{"compound": "interstitial C at the asymmetric 52.2° grain boundary (3 -4 0)/(2 -11 10) (Σ75) in fcc Cu", "system": "site ranked 10 of 70 from the most stable by a learned potential, 1.04 solute atoms per nm²", "method": "RPBE", "remark": "not checked against measurements", "binding energy relative to the solute's most stable bulk Cu site, negative when bound [eV]": -0.41}